Calculated properties

[GFN1-xTB (tight binding)] HfSi5N8 in I-4: single-crystal elastic constant C33 = 246.6 GPa, single-crystal elastic constant C44 = 80.94 GPa
[DFT-r2SCAN] HgZn3S3Se in P3m1, #156: single-crystal elastic constant C33 = 137.1 GPa, single-crystal elastic constant C44 = 22.40 GPa, Poisson's ratio (Voigt–Reuss–Hill average) = 0.326, polycrystalline longitudinal sound velocity = 4.370 km/s, polycrystalline shear wave velocity = 2.221 km/s, elastic-constant Debye temperature TD = 265.2 K